DFT results

| Crystal | Symmetry | Case | Theory | DOS within ~0.4 eV of E_F [states/eV per atom] |
|---|---|---|---|---|
| Ta₈Ge₅ | R-3m, no. 166 | - | BEEF-vdW | 0.597 |
| Zr₄PtCu | P4/mmm, no. 123 | point defect v_Zr× (14-fold site), 24-atom simulation cell | r2SCAN+SOC | 0.831 |
| PdAgF₄ | C2/c, no. 15 | - | GGA-PBEsol | 0.446 |
| SnGe2 | Pmm2 | - | GGA-PBEsol | 0.097 |
| Ni3AgIn2 | P-6m2 | Si substituting for In (6-fold site), 1 in 12 | HISS | 0.368 |
| TiPt₄S₃Se₇ | P3m1, no. 156 | - | HSEsol | 0.115 |
| MgLa3Al2 | P-3m1 | - | rev-vdW-DF2 | 0.759 |
| AgCu | P4mm, no. 99 | point defect Li_Ag (site 2 of 5), 1 of 20 replaced | SOGGA | 0.282 |